| Formula | Space group | Case | Method | Ionization potential [eV] |
|---|---|---|---|---|
| GaAlNP | P3m1 | (112̄0) surface, film thickness 5.3 Å | HSE06 | 6.0 |